First-principles data

1. ordered NaI<sub>0.25</sub>Br<sub>0.75</sub> in Pm-3m: PBEsol static dielectric constant 8
2. InBN<sub>2</sub> in P-4m2: PBEsol (remark: doubtful) static dielectric constant 18
3. ordered Cs<sub>0.75</sub>Rb<sub>0.25</sub>H in Pm-3m: PBEsol static dielectric constant 11
4. ordered Mg<sub>0.5</sub>Zn<sub>0.5</sub>Se in P3m1: PBEsol static dielectric constant 9